r2SCAN ΔSCF on r2SCAN+rVV10 geometries run on monoclinic HfO2(-111) fluorinated to 18.3 F atoms/nm², C atom (bonded to 3 H and N; 5.7 Å above the adsorbate-free surface's top heavy atom; one of 5 alike) of intact adsorbed HfCp(NMe2)3, coverage 0.76 per nm² (remark: not checked against measurements; the surface is metastable, as it has a lower form; a bond of the surface opens) finished: XPS C 1s chemical shift referenced to C bonded to 3 H and one N in gaseous tris(dimethylamido)cyclopentadienylhafnium = 1.55 eV, C 1s core-electron binding-energy shift excluding final-state screening, relative to C coordinated by 3 H and N in gas-phase HfCp(NMe₂)₃ = 2.21 eV, ΔBE_final(C 1s) (screening term, vs C bonded to 3 H and N in gas-phase HfCp(NMe2)3) = -0.66 eV
HSE06 ΔSCF on r2SCAN+rVV10 geometries run on α-cristobalite SiO2(101) with 4.9 single silanols per nm², surface O atom (bonded to H and Si, and to Ga of the adsorbate; 0.1 Å above the adsorbate-free surface's top heavy atom) beside intact adsorbed Ga(tBu)3, coverage 0.61 per nm² (remark: its lab check passed, but had no case like this) finished: O 1s BE (vs. E_vac of the adsorbate-free surface, one-point calibration to experiment) = 538.69 eV, O 1s relative binding energy (substrate line set to zero) = 0.74 eV